Computed values

La2NbSe8Ta [C2] by r²SCAN → average nearest-neighbor distance at the 8-coordinate La site 3.091 Å